When Au substituting for Pd in La2PdAgSb4 (P-4m2) (1 in 4) is calculated with PET-OMAD-S (machine-learned potential), the substitution energy E_sub is 0.34 eV. We ran PET-OMAD-S (machine-learned potential) on substitutional Nb on the Te site (NbTe) (site 2 of 2) in weberite-type Ag2Te2O7 (on 1 of 8 sublattice sites) and found that its substitution energy E_sub is -6.79 eV. We ran HSE06 on Ag substituting for Pt in La4Pt (I4/m) (1 in 5) and found that its substitution energy E_sub is 1.88 eV. When substitutional Ge on the Al site (GeAl) in L10 MnAl (on 1 of 16 sublattice sites) is calculated with PBEsol (remark: doubtful: it relaxed to a cell whose proportions differ from the given one's by over 8%), the substitution energy E_sub is 0.20 eV. When Fe substituting for Ta in TaSi2 (P3112) (1 in 9) is calculated with SevenNet-0 (machine-learned potential), the substitution energy E_sub is 1.56 eV. When substitutional Se on the Te site (SeTe) in Cu2NiZnTe4 (I-42m, No. 121) (on 1 of 16 sublattice sites) is calculated with r2SCAN+SOC (remark: doubtful: it includes the strain energy of another functional's geometry), the substitution energy E_sub is -0.32 eV. When substitutional Al on the Si site (AlSi) in TiSi2C3 (Imm2, No. 44) (on 1 of 10 sublattice sites) is calculated with optB88-vdW (remark: doubtful: it includes the strain energy of another functional's geometry), the substitution energy E_sub is 1.12 eV. When substitutional Au on the Pt site (AuPt) (14-fold site) in Mg4Pt3 (R-3m, No. 166) (on 1 of 12 sublattice sites) is calculated with PBEsol, the substitution energy E_sub is 0.31 eV. When substitutional Sn on the Ga site (SnGa) (10-fold site) in MoGa5 (C2/c, No. 15) (on 1 of 30 sublattice sites) is calculated with optPBE-vdW (remark: doubtful: it includes the strain energy of another functional's geometry), the substitution energy E_sub is 0.92 eV. We ran PET-OMat-S (machine-learned potential) on substitutional Cu on the Au site (CuAu) (next to 12 Au) in NiAu3 (P4/mmm, No. 123) (on 1 of 24 sublattice sites) and found that its substitution energy E_sub is -0.01 eV. When N substituting for O in Rb2PdO2 (Immm) (1 in 14) is calculated with PBEsol, the substitution energy E_sub is 3.38 eV. We ran MACE-MPA-0 (machine-learned potential) on substitutional Ag on the Co site (AgCo) in Co2HfSi2 (I4/mmm, No. 139) (on 1 of 10 sublattice sites) and found that its substitution energy E_sub is 2.33 eV. We ran SevenNet-0 (machine-learned potential) on Co substituting for Pd in Pd2In3 (P-3m1) (1 in 12) and found that its substitution energy E_sub is 1.41 eV. When Se substituting for O (site 1 of 2) in BaRh4O8 (R-3m) (1 in 16) is calculated with SevenNet-l3i5 (machine-learned potential), the substitution energy E_sub is 1.88 eV. We ran PBEsol on substitutional Mg on the Sc site (MgSc) in ScHfSb (P4/nmm, No. 129) (on 1 of 8 sublattice sites) and found that its substitution energy E_sub is 1.01 eV. When Te substituting for Se (next to 2 Ir and 1 Ni) in IrNiSe4 (C2/m) (1 in 24) is calculated with rev-vdW-DF2 (remark: doubtful: it includes the strain energy of another functional's geometry), the substitution energy E_sub is 0.42 eV. When Zn substituting for Hg (site 2 of 4) in Hg4BiS2Cl5 (P21) (1 in 8) is calculated with PBEsol, the substitution energy E_sub is -0.91 eV. We ran MS-PBEl on substitutional Ti on the vanadium site (Ti(V)) in Hf2VN3 (P-3m1, No. 164) (on 1 of 4 sublattice sites) (remark: doubtful: it includes the strain energy of another functional's geometry) and found that its substitution energy E_sub is -1.69 eV. We ran HSE06 on Tc substituting for Os in OsHCl6 (C2/m) (1 in 4) (remark: doubtful: it includes the strain energy of another functional's geometry) and found that its substitution energy E_sub is -1.15 eV. When As substituting for S in MnNi3S4 (P-43m) (1 in 16) is calculated with r2SCAN, the substitution energy E_sub is 0.99 eV. We ran SOGGA11 on substitutional Sn on the In site (SnIn) in SrHg2In2 (I4/mmm, No. 139) (on 1 of 10 sublattice sites) (remark: doubtful: it includes the strain energy of another functional's geometry) and found that its substitution energy E_sub is -0.07 eV. We ran r2SCAN on substitutional Cu on the Si site (CuSi) in Sc5Si3 (P63/mcm, No. 193) (on 1 of 12 sublattice sites) and found that its substitution energy E_sub is 2.07 eV. When substitutional Mn on the Mo site (MnMo) in TiTa2Mo6 (P-31m, No. 162) (on 1 of 18 sublattice sites) is calculated with PBEsol, the substitution energy E_sub is 0.42 eV. When Br substituting for C in tetragonal YC2 (I4/mmm) (1 in 16) is calculated with LDA (remark: doubtful: it includes the strain energy of another functional's geometry), the substitution energy E_sub is 2.26 eV. When substitutional I on the Te site (ITe) (site 1 of 4) in AuGaTe2 (P1, No. 1) (on 1 of 12 sublattice sites) is calculated with r2SCAN+D3(BJ) (remark: doubtful), the substitution energy E_sub is 0.16 eV. When Hg substituting for Cd in Cu2CdSiS2Se2 (C2) (1 in 4) is calculated with PET-OMat-S+D3(BJ) (machine-learned potential), the substitution energy E_sub is 0.83 eV. We ran MACE-MPA-0 (machine-learned potential) on substitutional Li on the Sn site (LiSn) in SnSb2Te4 (R-3m, No. 166) (on 1 of 4 sublattice sites) (remark: doubtful: it includes the strain energy of another functional's geometry) and found that its substitution energy E_sub is -0.92 eV. When substitutional Hf on the Sc site (HfSc) in YScPt2 (Fm-3m, No. 225) (on 1 of 8 sublattice sites) is calculated with LDA (remark: doubtful: it includes the strain energy of another functional's geometry), the substitution energy E_sub is 0.52 eV. We ran MACE-MPA-0 (machine-learned potential) on substitutional Li on the Al site (LiAl) in Pt3Al (I4/mcm, No. 140) (on 1 of 8 sublattice sites) and found that its substitution energy E_sub is 1.43 eV. We ran PET-OMat-S (machine-learned potential) on substitutional Au on the Pt site (AuPt) in SrMgHfPt2 (I-4m2, No. 119) (on 1 of 10 sublattice sites) and found that its substitution energy E_sub is 0.92 eV. When substitutional Sc on the Nb site (ScNb) in NbW5Mo2 (I4/mmm, No. 139) (on 1 of 4 sublattice sites) is calculated with PET-MAD-S 1.6 (machine-learned potential), the substitution energy E_sub is 0.49 eV. When substitutional Al on the As site (AlAs) (site 2 of 2) in La6GeAs3S2 (P-1, No. 2) (on 1 of 9 sublattice sites) is calculated with PET-OMat-S (machine-learned potential), the substitution energy E_sub is 3.51 eV.